Calculations on a neutral V(Hf) center in NbHfC2 [Pmmn, orthorhombic] (32 atoms per supercell, pure elements as reference) with LDA (remark: doubtful: it includes the strain energy of another functional's geometry) yield an E_form of 7.74 eV.
With PBE, we obtain for the (100) VTiO4 surface [Cmmm, orthorhombic] (6.4 Å slab) a maximum local spin moment of 0.953 μB.